DFT results

GGA-PBEsol gives Co substituting for Pd in HfPdCu [P4/nmm] (1 in 8) a substitution energy of 1.03 eV.
HSE06 gives Mo-site vanadium in orthorhombic molybdenum diphosphide (MoP₂) [Cmc2₁, No. 36] (1 in 12) a substitution energy of -0.03 eV.
r²SCAN predicts that the point defect Au_Pd (13-fold site) in triclinic As₂Pd₈Sn [P1̄, No. 2] (1 in 24) has a substitution energy of 0.46 eV.
r²SCAN gives the point defect Cu_Pd in rhombohedral Al₃GePd₃Pt [R3, No. 146] (1 in 12) a substitution energy of 1.59 eV.
r²SCAN gives the point defect S_Se (5-fold site) in hexagonal La₄MnOSe₆ [P6₃mc, No. 186] (1 in 12) a substitution energy of -0.25 eV.
SCAN+rVV10 predicts that the point defect Sn_Si (3-fold site) in monoclinic NiRhScSi₃ [C2/m, No. 12] (1 in 24) (remark: doubtful: it includes the strain energy of another functional's geometry) has a substitution energy of 0.85 eV.
r2SCAN+D3(BJ) predicts that the point defect Te_Se (site 4 of 7) in trigonal HfSSe₇Sn₃ [P3m1, No. 156] (1 in 21) has a substitution energy of 0.62 eV.
HSE06 gives the point defect Ge_Sn (site 3 of 3) in orthorhombic Ag₃AlCa₂Sn₄ [C222, No. 21] (1 in 12) a substitution energy of -0.02 eV.
r²SCAN gives the point defect Al_Cd (site 2 of 4) in monoclinic Cd₄Mg₂S₅Se [Cm, No. 8] (1 in 12) a substitution energy of 0.54 eV.
BEEF-vdW gives Nb substituting for Ta in TaWMoCo9 [R3m] (1 in 4) a substitution energy of 0.20 eV.
r2SCAN+rVV10+SOC gives the point defect As_Si in tetragonal GeLa₂Ni₂Si [P4mm, No. 99] (1 in 4) a substitution energy of -0.85 eV.
TM predicts that the point defect Ge_As (site 2 of 2) in rhombohedral As₄In₇P₃ [R3, No. 146] (1 in 8) (remark: doubtful: it includes the strain energy of another functional's geometry) has a substitution energy of 1.34 eV.
r2SCAN+D3(BJ) gives Mo-site vanadium in rhombohedral molybdenum disulphide (1 in 12) a substitution energy of -0.06 eV.
GGA-PBEsol predicts that the point defect Bi_Ru in tetragonal BaO₆Ru₂Sr [I4̄2m, No. 121] (1 in 6) has a substitution energy of 0.33 eV.
r2SCAN+D3(BJ) predicts that the point defect Cd_Bi (site 1 of 2) in trigonal Bi₂InSb₃Te₉ [P3m1, No. 156] (1 in 6) has a substitution energy of 0.14 eV.
HSE06 gives Sn substituting for Mg in Sr2MgZn [R3m] (1 in 7) a substitution energy of -1.47 eV.